First-principles data

SCAN predicts that ordered Sn<sub>0.25</sub>Ge<sub>0.125</sub>Si<sub>0.625</sub> (Cmm2) has a harmonic mean of the directional hole effective masses of 0.158 mₑ. r²SCAN predicts that ordered ZnS<sub>0.5</sub>Se<sub>0.5</sub> (Cm) has a harmonic mean of the directional hole effective masses of 0.339 mₑ. GLLB-SC predicts that an isolated sheet of CdBr<sub>2</sub> (fixed CdCl<sub>2</sub> cell) has a harmonic mean of the directional hole effective masses of 0.777 mₑ. rSCAN predicts that YAlN<sub>2</sub> (P4/mmm) has a harmonic mean of the directional hole effective masses of 0.287 mₑ. GGA-PBE gives In<sub>2</sub>AlP<sub>2</sub>As (P3m1) a harmonic mean of the directional hole effective masses of 0.129 mₑ, a modulus of rigidity (Hill average) of 33.24 GPa, a modulus of elasticity (Hill average) of 84.56 GPa, a C<sub>11</sub> of 111.2 GPa and a C<sub>12</sub> of 39.08 GPa. PBE+D3 gives Ba<sub>3</sub>Mg<sub>2</sub>HgB<sub>3</sub>O<sub>9</sub>F<sub>3</sub> (R3) (remark: doubtful: the cell isn't fully relaxed) a harmonic mean of the directional hole effective masses of 2.863 mₑ. RPBE+D3 gives SnGeSSe3 (P3m1) (remark: doubtful: the gap is so narrow that the bands may be inverted) a harmonic mean of the directional hole effective masses of 0.461 mₑ. TPSS predicts that Ba<sub>2</sub>ZrSi<sub>2</sub>O<sub>8</sub> (P4bm) (+3% (001) biaxial strain) has a harmonic mean of the directional hole effective masses of 2.937 mₑ. r²SCAN predicts that NaCsTe (P4/nmm) (remark: doubtful) has a harmonic mean of the directional hole effective masses of 1.196 mₑ. r²SCAN gives Pb<sub>2</sub>SnS<sub>2</sub>Se (Imm2) (remark: doubtful: the gap is so narrow that the bands may be inverted) a harmonic mean of the directional hole effective masses of 0.087 mₑ. r²SCAN predicts that LiNO3 (R-3c) (remark: doubtful) has a harmonic mean of the directional hole effective masses of 3.690 mₑ. GGA-PBEsol gives Li2H6SeSO10 (P1) (under biaxial strain of +0.8% in the (010) plane) (remark: doubtful) a harmonic mean of the directional hole effective masses of 4.425 mₑ.